hexagonal S4SbV (No. 194) (spins alternating (0001) planes) was studied in vdW-DF-cx, where its N(E) within ~0.4 eV of EF equals 0.603 states/eV per atom and its highest spin moment of any atom equals 0.991 Bohr magnetons.